DFT results

hydroxylated α-cristobalite SiO2(101) (single silanols, 4.9 OH/nm²), band of the antisymmetric C-H stretch of CH3 bonded to C (2 modes per cell) at the reacting site before the step O-Ru(EtCp)* + N2H4 → O-Ru(NHNH2)* + EtCpH (earlier: Ru(EtCp)(dmpd) binds at O-H and loses dmpd as Hdmpd; dmpd = 2,4-dimethylpentadienyl), 1.6 nm² surface cell | rev-vdW-DF2 | mean length of the stretching bonds 1.101 Å